Calculations on the model's 4 Ga atoms bonded to three O and one N in the amorphous SiO2 in a stack of SiO2 on the polar faces of GaN with PBEsol on HSE06 geometries (remark: atoms' shifts narrowly missed their lab check; one small model of the interface; includes this model's interface dipole) yield a mean initial-state Ga 2p core-level shift (CLS), referenced to the average BE inside the GaN of -0.74 eV, a min. initial-state Ga 2p CLS (vs. GaN interior average) of -0.94 eV and a highest initial-state contribution to the Ga 2p XPS shift from the mean line inside the GaN of -0.40 eV. Calculations on the model's 36 Ga atoms bonded to four As in the Al0.25Ga0.75As in a stack of coherently strained Al0.25Ga0.75As on GaAs(001) with PBEsol on HSE06 geometries (remark: atoms' shifts narrowly missed their lab check; one small model of the interface; the alloy is an ordered stand-in; includes this model's interface dipole) yield a mean initial-state Ga 2p core-level shift (CLS), referenced to the average BE inside the GaAs of 0.02 eV, a min. initial-state Ga 2p CLS (vs. GaAs interior average) of 0.01 eV and a highest initial-state contribution to the Ga 2p XPS shift from the mean line inside the GaAs of 0.02 eV. With PBEsol on HSE06 geometries, we obtain for the model's 8 Ga atoms bonded to five O in the amorphous InGaZnO4 in a stack of amorphous HfO2 film on amorphous InGaZnO4 (remark: atoms' shifts narrowly missed their lab check; one small model of the interface) a mean initial-state Ga 2p binding energy shift relative to the average in the amorphous InGaZnO4 interior of -0.17 eV, a minimum initial-state Ga 2p core-level shift relative to the mean line inside the amorphous InGaZnO4 of -0.57 eV and a highest initial-state Ga 2p CLS from the average line in the interior of the amorphous InGaZnO4 of 0.20 eV. Calculations on the model's 78 Ga atoms bonded to four N in the GaN in a stack of (1-100) GaN capped with Si3N4 with PBEsol on HSE06 geometries (remark: atoms' shifts narrowly missed their lab check; one small model of the interface) yield a mean initial-state Ga 2p core-level shift (CLS), referenced to the average BE inside the GaN of 0.05 eV, a min. initial-state Ga 2p CLS (vs. GaN interior average) of -0.28 eV and a highest initial-state contribution to the Ga 2p XPS shift from the mean line inside the GaN of 0.47 eV. With PBEsol on HSE06 geometries, we obtain for the model's 60 Ga atoms bonded to four N in the Al0.25Ga0.75N in a stack of coherently strained Al0.25Ga0.75N on GaN(0001) (remark: atoms' shifts narrowly missed their lab check; one small model of the interface; the alloy is an ordered stand-in; includes this model's interface dipole) a mean initial-state Ga 2p core-level shift (CLS), referenced to the average BE inside the GaN of 0.05 eV, a min. initial-state Ga 2p CLS (vs. GaN interior average) of 0.00 eV and a highest initial-state contribution to the Ga 2p XPS shift from the mean line inside the GaN of 0.09 eV. With PBEsol on HSE06 geometries, we obtain for the model's 31 Ga atoms bonded to six O in the β-Ga2O3 in a stack of amorphous Al2O3 on β-Ga2O3(-201) (remark: atoms' shifts narrowly missed their lab check; one small model of the interface; the glass has partly ordered) a mean initial-state Ga 2p binding-energy shift (relative to the mean line inside the β-Ga2O3) of -0.11 eV, a lowest initial-state Ga 2p binding-energy shift (relative to the mean line inside the β-Ga2O3) of -0.42 eV and a highest initial-state Ga 2p binding-energy shift (relative to the mean line inside the β-Ga2O3) of 0.15 eV. With PBEsol on HSE06 geometries, we obtain for the model's 8 Ga atoms bonded to four O in the amorphous InGaZnO4 in a stack of atomistic model 2 of the all-amorphous SiO2-on-InGaZnO4 stack (remark: atoms' shifts narrowly missed their lab check; one small model of the interface) a mean initial-state Ga 2p binding energy shift relative to the average in the amorphous InGaZnO4 interior of -0.05 eV, a minimum initial-state Ga 2p core-level shift relative to the mean line inside the amorphous InGaZnO4 of -0.43 eV and a highest initial-state Ga 2p CLS from the average line in the interior of the amorphous InGaZnO4 of 0.11 eV. With PBEsol on HSE06 geometries, we obtain for the model's 8 Ga atoms bonded to two P and two Si in the GaP in a stack of pseudomorphic GaP on Si(001) (remark: atoms' shifts narrowly missed their lab check; one small model of the interface) a mean initial-state Ga 2p core-level shift (CLS), referenced to the average BE inside the GaP of -0.43 eV, a min. initial-state Ga 2p CLS (vs. GaP interior average) of -0.45 eV and a highest initial-state contribution to the Ga 2p XPS shift from the mean line inside the GaP of -0.41 eV. Calculations on the model's 2 Ga atoms bonded to three As and one H in the In0.5Ga0.5As in a stack of (110) In0.5Ga0.5As capped with Al2O3 with PBEsol on HSE06 geometries (remark: atoms' shifts narrowly missed their lab check; one small model of the interface; the alloy is an ordered stand-in) yield a mean initial-state Ga 2p core-level shift (CLS), referenced to the average BE inside the In0.5Ga0.5As of -0.55 eV, a min. initial-state Ga 2p CLS (vs. In0.5Ga0.5As interior average) of -0.59 eV and a highest initial-state contribution to the Ga 2p XPS shift from the mean line inside the In0.5Ga0.5As of -0.50 eV. Calculations on the model's 10 Ga atoms bonded to three N and one O in the Al0.25Ga0.75N in a stack of (0001) Al0.25Ga0.75N capped with Al2O3 with PBEsol on HSE06 geometries (remark: atoms' shifts narrowly missed their lab check; one small model of the interface; the glass has partly ordered) yield a mean initial-state Ga 2p core-level shift (CLS), referenced to the average BE inside the Al0.25Ga0.75N of -0.01 eV, a min. initial-state Ga 2p CLS (vs. Al0.25Ga0.75N interior average) of -0.25 eV and a highest initial-state contribution to the Ga 2p XPS shift from the mean line inside the Al0.25Ga0.75N of 0.23 eV.